DFT results

Sc3In2GaN6 (space group R3); PW91; electron band mass: 0.20 m₀
monoclinic Cd8Te3Se5 (space group Cm, monoclinic); PW91 (remark: doubtful: it includes the strain energy of another functional's geometry); energy of mixing ΔE_mix (reference states: CdTe and CdSe, both in space group P63mc): 9.743 meV per atom
tetragonal SnMg8Si2Ge (space group I4/mmm, tetragonal); DFT (PBE); Γ-point frequency of the computational cell's topmost phonon branch: 314.6 cm-1; energy of mixing ΔE_mix (reference states: Mg4SiGe and Mg4SnSi, both in space group P4/mmm): 2.254 meV per atom
rhombohedral Cd5LiO3F5 (space group R3m, rhombohedral), substitutional In on the Cd site (InCd) (next to 1 F and 3 O), 1 out of 10; DFT-LDA (remark: doubtful: it includes the strain energy of another functional's geometry); substitution energy E_sub: -0.91 eV
Sb2Te3 (space group R-3m), sheet, 1 layer; PET-OMat-S+D3(BJ) (machine-learned potential); enthalpy of formation: -0.05 eV/atom
In4As2PSb (space group I-4); PBE+D3(BJ) (remark: doubtful); G_VRH: 23.82 GPa; Hill Young's modulus E_H: 62.05 GPa; Hill-averaged Poisson ratio: 0.303; theoretical Vickers hardness (H_v, empirical model): 3.596 GPa; polycrystalline longitudinal elastic wave velocity v_l: 3.967 km/s; transverse elastic wave velocity in the polycrystal: 2.110 km/s
PdTiMoS6 (space group Cm), sheet, 3 layers; PBE+D3(BJ); average nearest-neighbour interatomic distance: 2.380 angstrom; geometric thickness (center to center of the outermost atoms): 14.82 angstrom; average interlayer distance d: 5.595 angstrom
Mo2SSe3 (space group P3m1), neutral Se-on-Mo antisite (next to 6 Se), 24-atom cell; r²SCAN+D3(BJ); mean radial shift ⟨Δr⟩ of the defect's first neighbours (negative if inward): 0.093 angstrom; largest host-atom relaxation distance: 0.220 angstrom
monoclinic Mg2GeSiN4 (space group Pc, monoclinic); DFT (r2SCAN); enthalpy of formation: -1.09 eV/atom
KBiS2 (space group R-3m), (11-20) surface, 10.2 Å film; DFT-LDA (remark: doubtful: it includes the strain energy of another functional's geometry); E_surf: 0.59 J/m^2
rhombohedral ZrCu (space group R-3m, rhombohedral); DFT (PBEsol); V/N: 16.8 A^3/atom
trigonal VTi2CN2 (space group P-3m1, trigonal), (10-10) surface, thickness t = 5.2 Å; vdW-DF-cx (remark: doubtful); density of electronic states g(E) within roughly 0.2 eV on either side of the Fermi level: 0.718 states/eV per atom
rhombohedral cadmium dichloride (CdCl2) (space group R-3m, rhombohedral), sheet, layer number N = 1; PBEsol+D3; electron affinity χ: 4.03 eV
orthorhombic MoWTa (space group Fmm2, orthorhombic); DFT (r2SCAN); density of electronic states g(E) within roughly 0.2 eV on either side of the Fermi level: 0.455 states/eV per atom; average v_F: 7.846 10⁵ m/s
hexagonal Mo3TaS6Te2 (space group P-6m2, hexagonal), substitutional Sb on the Te site (SbTe), 1 out of 6; PBE+D3(BJ); unit-cell edge length a: 3.247 angstrom; length of lattice vector c: 25.06 angstrom; average bond length at the dopant site (3 nearest neighbors): 2.792 angstrom; ΔV/V (per-atom volumes): -0.395 %
SiGe (space group P63mc); DFT (r2SCAN); enthalpy of formation: 0.02 eV/atom